First-principles data

## monoclinic GdAg2RhC16N12 (space group Pm)
r²SCAN+rVV10 results
formation energy from the elements: 0.4 eV atom⁻¹

## tetragonal Cs2RbLi2Te2 (space group I4/mmm)
r²SCAN+rVV10 results
incompressibility: 10 GPa

## trigonal Au2AlO2 (space group P-3m1)
r²SCAN results
theoretical density: 12.42 g/cm³
energy of cohesion: 4.71 eV atom⁻¹
total density of states (TDOS) at E_F: 0.098 per eV per atom

## Ga(OH)2Cl (space group Cc)
HSE06 results
calculated smallest valence-to-conduction band separation at the same k-point: 4.83 eV
bandgap calculated with spin–orbit coupling (SOC): 4.80 eV